Computed values

LDA + Kubo-Greenwood on PBEsol geometries predicts that Si randomly substituted for Ti in titanium (P63/mmc, hexagonal) (6.2 defects per 100 lattice sites, static lattice, directionally averaged) (remark: not checked against measurements) has an electrical resistivity in the T → 0 limit of 112 μΩ cm and a residual electrical resistivity normalized by defect concentration of 18 μΩ cm per % of sites. r2SCAN-D4/SMD//B3LYP-D4 gives the aqueous cleavage of the Ge-F bond of Ge(OH)3-F by acid hydrolysis with H3O⁺ (3 further explicit waters, etchant at 1 mol/L, associative path) (remark: this method missed its lab check; probably too high, as the hydronium must stay beside the bond) a Gibbs free energy of activation ΔG‡ at 25 °C for the greatest climb from the reactants or any previously reached minimum of 56.2 kJ/mol and a log10 of the per-bond transition state theory rate in s⁻¹ at 25 °C in 1 M etchant of 2.9. r2SCAN-D4/SMD//B3LYP-D4 predicts that acid hydrolysis of the Zr–O bond in the ZrO2 cluster model ZrF3-OZr(OH)3 by aqueous H3O⁺ (3 additional explicit water molecules, 1 M etchant, hydrolysis) (remark: this method missed its lab check; the metal has fewer neighbors than in many solids, so may react far more easily than its film; the metal may hold too few waters; ωB97M-V's barriers on metals are below measured ones; forms with a further bridge, which can be much lower, were left out) has a Gibbs free energy of activation ΔG‡ at 25 °C for the greatest climb from the reactants or any previously reached minimum of 50.4 kJ/mol and a log10 of the per-bond transition state theory rate in s⁻¹ at 25 °C in 1 M etchant of 4.0. ωB97M-V//r2SCAN+rVV10 gives SnCl4 adsorbed on a-HfO2 (6.7 OH/nm²) (1.19 nm² supercell) (remark: not checked against measurements; one patch of a glass that a learned potential made) an energy of molecular adsorption, with negative values meaning bound of -2.18 eV. scalar-relativistic r2SCAN predicts that the Zn + Kr system (two neutral atoms in free space) (lowest state found, positive when the dipole vector (− to +) points toward Kr) has a μ(R = 2 Å) of 4.04 D, a μ(R = 2.2 Å) of 3.31 D, a μ(R = 2.4 Å) of 2.58 D, a μ(R = 2.6 Å) of 1.93 D, a μ(R = 2.8 Å) of 1.39 D and a μ(R = 3 Å) of 0.97 D. a collision-limit estimate on PBE0-D3(BJ) with Lindemann falloff gives the gas-phase reaction Al(C2H5)2I → Al(C2H5)2 + I (remark: not checked against measurements) an upper-limit log10 k (k in s⁻¹) at 300 °C with 100 Pa of N2 as bath gas of -15.9. hybrid DFT (HSE06) predicts that oxygen vacancy in amorphous In–Ga–O (In:Ga = 1:1) (model 2 (180 atoms/cell), Fermi level at E_C, reservoir ½O2) (remark: a learned potential made the glass; not checked against measurements; corrected for the glass's own relaxation) has a combined formation (lowest) and long-range migration energy, E_f + E_b, in the +2 charge state of 3.36 eV. ωB97M-V without VV10//ωB97X-D3(BJ) predicts that gaseous CuCl(PMe3) (name: chloro(trimethylphosphine)copper) has a dipole moment of 9.27 D. DFT (PBEsol) gives the tetragonal polymorph of HfO2 (P42/nmc) with 6.25% of its cation sites taken by Y and 6.25% by Nb (fully relaxed, single Hf28Y2Nb2O64 SQS) (remark: not checked against measurements; the tetragonal cell is distorted, and is tetragonal only on average; the cell is held, and may deform if free) an orientationally averaged ε_∞ of 5.21. r2SCAN on HSE06 geometries gives the germanium-boron pair (Ge_Si–B_Si) in alpha-quartz silicon dioxide (P3221, trigonal) (charge 0, spin 1/2, about C1 symmetry, nucleus: B with 3 O at 1.37 Å, part of the defect, 2.31 Å from the atom with the most spin) a ¹¹B quadrupolar coupling constant C_Q of 3.37 MHz and a net unpaired spin inside the atomic Voronoi polyhedron of -0.004 electrons. ωB97M-V//ωB97X-D3(BJ) gives gaseous Rh(dmae)2⁺ (cation of: bis(2-dimethylaminoethoxo)rhodium) a ground-state 2S + 1 value of 1. ωB97M-V//ωB97X-D3(BJ) gives the unimolecular decomposition TaHCl⁻ → H⁻ + TaCl in vacuum (remark: not checked against measurements; includes a large, rough spin-orbit shift; a ground state's spin is unsure) a ΔE_diss(0 K) of 3.48 eV. RPBE + defect scattering theory gives boron replacing silicon in tantalum disilicide (P6222, hexagonal) (remark: not checked against measurements) an orientationally averaged specific residual resistivity (dilute limit) of 4.82 μΩ cm per at.%. hybrid DFT (HSE06) predicts that antimony replacing aluminum in alpha-aluminium oxide (charge -3, spin 1/2, about C1 symmetry, nucleus: O with 3 Al at 1.80 to 1.86 Å and 1 Sb at 2.12 Å, 2.12 Å from the atom with the most spin) (remark: this charge is never the stable one) has a ¹⁷O HFC principal value A_ii (lowest in magnitude) of -51.8 MHz, a ¹⁷O A-tensor eigenvalue of intermediate magnitude of -52.6 MHz, a ¹⁷O HFC principal value A_ii (greatest in magnitude) of -84.6 MHz and an A_iso^core(¹⁷O) of 7.31 MHz. r2SCAN+rVV10//rev-vdW-DF2 gives AlH3(N(CH3)3) adsorbed on Rh(111) (remark: the same calculation in rev-vdW-DF2 missed its lab check; the slab's lower magnetic state isn't used) an adsorption energy, with more negative values meaning stronger binding of -4.65 eV and a ΔE_form (ref. Al(s), CH4(g), NH3(g), H2(g)) of -1.72 eV. LAK gives MgRh6P4 (P-6m2, hexagonal) (DFT-r2SCAN optimised crystal structure) a ρλ along the a axis at constant λ of 25.0 ×10⁻¹⁶ Ω m², a (ρ₀λ)_c, constant mean free path of 24.2 ×10⁻¹⁶ Ω m² and a ρ×λ figure of merit (constant mean free path, from the isotropic average of the conductivity tensor) of 24.7 ×10⁻¹⁶ Ω m². ωB97X-D3(BJ) predicts that the gas-phase reaction Si(CH3)3(NHSi(CH3)3) + SiCl(OSiH3)3 → SiCl(CH3)3 + Si(CH3)3(NHSi(OSiH3)3) (second reactant: a molecular model of a chloride; surface modeled: silica) has an entropy of reaction at 298 K and 1 bar of -27.7 J/(mol K) and a ZPE contribution to the enthalpy of reaction of 1.8 kJ/mol. rev-vdW-DF2 with spin-orbit coupling predicts that an antiparallel bilayer of GaSe in AbbA CbbC stacking (sites labeled bottom to top, uppercase for anions and lowercase for cations) (remark: not checked against measurements) has a valence-band maximum (VBM) energy referenced to the upper vacuum level, at a fraction 0.14 of the path from Γ to K of -5.633 eV, a fraction of the VBM probability density in layer 1 from the bottom of 50 %, a fraction of the VBM probability density in layer 2 from the bottom of 50 %, a Γ-valley conduction band edge E_c relative to the vacuum level on the upper side of -4.296 eV, a layer 1 contribution to the CBM (layers counted from the bottom) of 50 % and a layer 2 contribution to the CBM (layers counted from the bottom) of 50 %. ωB97M-V//ωB97X-D3(BJ) predicts that gaseous MnS (name: manganese monosulfide) (remark: spin-contaminated) has a S 3p character of the vertically ionized orbital of 92 %, a vacated-MO fraction outside the free atoms' occupied AO shells (vertical ionization) of 5 % and a root-mean-square orbital radius r_rms of the electron removed by vertical ionization of 1.5 Å. BEEF-vdW on rev-vdW-DF2 geometries predicts that an ordered monolayer of the carboxylic acid C11H5F17O2 (R-COOH → RCOO* + ½ H2, R = 1H,1H,2H,2H-perfluorodecyl) on clean Cu(100) (coverage 2.25 molecules nm⁻², 1 per surface cell) (remark: this kind of calculation missed its lab check; such changes were mostly too negative) has a work function change upon coating of 0.27 eV. scalar-relativistic PBE0 gives the Mn + Ni system (two neutral atoms in free space) (lowest state found, head-on (180° c.m. scattering), c.m. energies) (remark: not checked against measurements) a classical turning point at 1 eV of 1.709 Å, a classical turning point at 3 eV of 1.580 Å, a classical turning point at 10 eV of 1.380 Å, a classical turning point at 30 eV of 1.158 Å, a classical turning point at 100 eV of 0.919 Å and a classical turning point at 300 eV of 0.711 Å. PBE0-D3(BJ)//ωB97X-D3(BJ) gives gaseous Si(CF3)Cl3 (name: trichloro(trifluoromethyl)silane) (remark: this method's mean absolute error is over its lab check's limit) an adiabatic electron affinity (EA_a) of 0.96 eV. DFT (r2SCAN) gives an O atom (bonded to 2 In, 1 Ga and 1 Zn; 3.76 Å from the defect) at interstitial H (charge +1; as a hydroxyl; nearest metals In at 2.4 Å, In at 2.6 Å, In at 2.8 Å, In at 2.9 Å and In at 3.4 Å) in non-crystalline In–Ga–Zn oxide with [In]:[Ga]:[Zn] = 3:1:2 (remark: such values missed their lab check; a learned potential made the glass; the sign means little, as η is near 1) a ¹⁷O quadrupolar coupling constant C_Q of -1.21 MHz and an EFG asymmetry parameter η of 0.94. PBE0-D3(BJ)/SMD//B3LYP-D4 gives the aqueous Si–Ge oxidation reaction between H2O2 and the Si(GeH3)2F–GeH3 molecular cluster model of SiGe (3 more waters included explicitly, 1 mol dm⁻³ etchant, oxidation proceeds stepwise) (remark: this method missed its lab check; ωB97M-V's barriers for Ge and SiGe are far above those from measured etch rates) a Gibbs free energy of activation ΔG‡ at 25 °C for the greatest climb from the reactants or any previously reached minimum of 84.2 kJ/mol and a log10 of the per-bond transition state theory rate in s⁻¹ at 25 °C in 1 M etchant of -2.0.